Calculated properties

2L GaS (parallel, AbbA BccB → AbbA CaaC midpoint), site order bottom to top, uppercase = anion, symmetric double-gate doping, Tel = 300 K, fixed ions by rev-vdW-DF2 (remark: not checked against measurements) -> electronic free energy relative to AbbA BccB stacking with 3×10¹³ holes per cm² 13.69 meV per unit cell, electronic free energy relative to AbbA BccB stacking with 1×10¹³ holes per cm² 13.51 meV per unit cell, electronic free energy relative to AbbA BccB stacking with 0.3×10¹³ holes per cm² 13.39 meV per unit cell, electronic free energy relative to AbbA BccB stacking with no carriers 13.33 meV per unit cell, electronic free energy relative to AbbA BccB stacking with 0.3×10¹³ electrons per cm² 13.35 meV per unit cell, electronic free energy relative to AbbA BccB stacking with 1×10¹³ electrons per cm² 13.39 meV per unit cell